Ca8Ni3Pb [#6]; DFT-PBEsol; density of states within about 0.4 eV of the Fermi level 0.847 states/eV per atom
Nb5WC3N3 [#156], biaxial ε_∥ = -1.5%, (10-10) plane; DFT-r2SCAN; density of states within about 0.4 eV of the Fermi level 0.354 states/eV per atom; energy relative to the unstrained cell 11.26 meV/atom; mean in-plane stress, positive in tension -11.08 GPa
Sr2VNbO6 [#12], in the ferromagnetic phase; vdW-DF; density of states within about 0.4 eV of the Fermi level 0.305 states/eV per atom
Ca2LaYGa4Si4 [C2/m], on the lattice of Ca2LaYAl4Si4; DFT-r2SCAN; density of states within about 0.4 eV of the Fermi level 0.367 states/eV per atom
La2Co2PbGe3Si2 [#5]; DFT-PBEsol; density of states within about 0.4 eV of the Fermi level 0.388 states/eV per atom
Pd2AuTl [#131]; DFT (LDA); density of states within about 0.4 eV of the Fermi level 0.380 states/eV per atom
MgCu2O3 [Pmmn], +1% uniaxial strain along [100], other dimensions held; DFT-r2SCAN (remark: doubtful: the average over energy may be far from the value at the Fermi level itself, and can even change the other way); density of states within about 0.4 eV of the Fermi level 0.353 states/eV per atom
Co5Si6 [#71]; DFT-PBEsol; density of states within about 0.4 eV of the Fermi level 0.539 states/eV per atom; spin polarisation near the Fermi level -14.95 %; shear modulus (Hill average) 63.25 GPa; Young's modulus (Hill average) 172.6 GPa; largest spin moment on one atom 0.506 μB; Poisson's ratio (Hill average) 0.364
AuCu5 [#59], under uniaxial strain of +1.5% in the [001] direction, other dimensions fixed; DFT-PBEsol; density of states within about 0.4 eV of the Fermi level 0.302 states/eV per atom; energy relative to the unstrained cell 1.860 meV/atom; uniaxial stress, positive in tension 3.538 GPa
SnMo3S2Se6 [#156]; DFT-PBEsol; density of states within about 0.4 eV of the Fermi level 0.195 states/eV per atom
TaTi2O6 [P-31c]; DFT-PBEsol; density of states within about 0.4 eV of the Fermi level 0.576 states/eV per atom; spin polarisation near the Fermi level 27.17 %; largest spin moment on one atom 0.303 μB; energy relative to the P-31m order with 67% unlike pairs 51.70 meV/atom
MoW3Te8 [#2]; optB88-vdW; density of states within about 0.4 eV of the Fermi level 0.270 states/eV per atom
Ta2NbW8 [#12], 6 GPa; MS-PBEl; density of states within about 0.4 eV of the Fermi level 0.409 states/eV per atom
ZnCuAl4O8 [F-43m], at 4 GPa; DFT-PBEsol; density of states within about 0.4 eV of the Fermi level 0.243 states/eV per atom; spin polarisation near the Fermi level -78.03 %; largest spin moment on one atom 0.606 μB
IrPtNi4Al6 [I4mm]; DFT-r2SCAN; density of states within about 0.4 eV of the Fermi level 0.413 states/eV per atom; shear modulus (Hill average) 66.63 GPa; Young's modulus (Hill average) 179.1 GPa; elastic constant C11 326.7 GPa; elastic constant C12 78.17 GPa; elastic constant C13 167.1 GPa
PdAuAl2 [#12]; DFT-r2SCAN; density of states within about 0.4 eV of the Fermi level 0.308 states/eV per atom; energy relative to the P-3m1 structure -100.6 meV/atom
HfWO4 [#113]; mBEEF; density of states within about 0.4 eV of the Fermi level 0.318 states/eV per atom
HfFe2Pd9 [P4/mmm], -1% biaxial strain in the (110) plane; DFT-PBEsol; density of states within about 0.4 eV of the Fermi level 0.841 states/eV per atom; spin polarisation near the Fermi level -35.55 %; largest spin moment on one atom 3.372 μB; energy relative to the unstrained cell 3.149 meV/atom; mean in-plane stress, positive in tension -3.450 GPa
C18H10Cl2P2O4 [P21/c]; rVV10; density of states within about 0.4 eV of the Fermi level 0.079 states/eV per atom; shear modulus (Hill average) 6.59 GPa; Young's modulus (Hill average) 17.00 GPa; Poisson's ratio (Hill average) 0.291
AgSnZnMnSe4 [C2], spins 120° spiral; DFT-r2SCAN; density of states within about 0.4 eV of the Fermi level 0.257 states/eV per atom; largest spin moment on one atom 4.218 μB; energy relative to the parallel start 77.50 meV per Mn atom
Pd10SeS7 [P1], -2% uniaxial strain along [010]; DFT-r2SCAN; density of states within about 0.4 eV of the Fermi level 0.417 states/eV per atom; energy relative to the unstrained cell 2.008 meV/atom; uniaxial stress, positive in tension -1.859 GPa
Ge5Si7C4 [#6], +1% strain applied along the [001] axis; GFN1-xTB (tight binding); density of states within about 0.4 eV of the Fermi level 0.088 states/eV per atom
FeTe (ferrous telluride) [#63]; DFT-r2SCAN; density of states within about 0.4 eV of the Fermi level 0.721 states/eV per atom; largest spin moment on one atom 2.185 μB; vs expt.: FeTe (P4/nmm): ordered moment 2 μB (for Fe, approximate, slightly off-stoichiometric)
TiCu3Al8 [#21], 12 GPa; LAK; density of states within about 0.4 eV of the Fermi level 0.336 states/eV per atom